| Compound | Symmetry | Case | Theory | Remark | Result |
|---|---|---|---|---|---|
| CdP4 | P21/c | Si on P's site, site 4e at 0.4 0.6 0.1 | r2SCAN with HSE06 band edges | - | trap level E_t − E_v (-/0) 0.01 eV; trap depth E_c − E_t (-/0) 1.02 eV |
| ordered Cd₀.₅Zn₀.₅Se | Cm, #8 | lithium substitutional on zinc, Wyckoff position 2a (0.75, 0, 0.24) | DD-RSH-CAM | further charges may be stable | trap level E_t − E_v (-/+) 0.25 eV; trap depth E_c − E_t (-/+) 2.15 eV |
| YAlO₃ | Pnma, #62 | native aluminum interstitial | r2SCAN with HSE06 band edges | further charges may be stable | trap level E_t − E_v (2+/3+) 4.70 eV; trap depth E_c − E_t (2+/3+) 2.66 eV; trap level E_t − E_v (+/2+) 4.89 eV; trap depth E_c − E_t (+/2+) 2.47 eV |
| AgInW2O8 | P2/c | In vacancy | r2SCAN with HSE06 band edges | - | trap level E_t − E_v (3-/2-) 1.35 eV; trap depth E_c − E_t (3-/2-) 2.17 eV |
| Sr₄SbAsO | I4mm, #107 | carbon substitutional on arsenic | DFT-HSE06 | - | trap level E_t − E_v (+/2+) 0.03 eV; trap depth E_c − E_t (+/2+) 1.71 eV; trap level E_t − E_v (0/+) 0.56 eV; trap depth E_c − E_t (0/+) 1.18 eV; trap level E_t − E_v (-/0) 1.00 eV; trap depth E_c − E_t (-/0) 0.74 eV |
| Ag2B2SeS3 | C2 | interstitial H | r2SCAN with HSE06 band edges | - | trap level E_t − E_v (-/+) 1.01 eV; trap depth E_c − E_t (-/+) 1.73 eV |
| SrTaF7 | P21/m | F vacancy, site 2e at 0.65 0.25 0.05 | r2SCAN with HSE06 band edges | further charges may be stable | trap level E_t − E_v (0/+) 6.43 eV; trap depth E_c − E_t (0/+) 1.42 eV |
| SrAgSF | P4/nmm, #129 | lithium substitutional on strontium | r2SCAN with HSE06 band edges | The perfect crystal gains by a distortion that a defect or a carrier set off in another calculation, so it is probably unstable at 0 K, and these numbers are for the undistorted form | trap level E_t − E_v (-/0) 0.05 eV; trap depth E_c − E_t (-/0) 2.27 eV |
| ordered Mg₀.₇₅Hg₀.₂₅S | P4̄3m, #215 | mercury-on-magnesium antisite | DFT-HSE06 | - | trap level E_t − E_v (0/2+) 0.47 eV; trap depth E_c − E_t (0/2+) 2.50 eV |
| anatase (TiO₂) | - | complex of a nitrogen substitutional on oxygen and a nitrogen substitutional on oxygen | DFT-r2SCAN | N_O–N_O(+8) has rearranged away from the named sites; N_O–N_O(+8) may not be converged; N_O–N_O(+6) may not be converged; a level of N_O–N_O may be missing | trap level E_t − E_v (6+/8+) -0.02 eV |
| Ba₂CaAl₂As₄ | C2/m, #12 | magnesium substitutional on aluminum | r2SCAN+rVV10 with HSE06 band edges | - | trap level E_t − E_v (-/0) 0.14 eV; trap depth E_c − E_t (-/0) 0.70 eV |
| NaI₃O₈ | P4̄, #81 | nitrogen substitutional on oxygen, Wyckoff site 4h, x = 0.09, y = 0.73, z = 0.14 | DFT-HSE06 | further charges may be stable | trap level E_t − E_v (2+/3+) 1.44 eV; trap depth E_c − E_t (2+/3+) 3.21 eV; trap level E_t − E_v (-/2+) 1.97 eV; trap depth E_c − E_t (-/2+) 2.68 eV |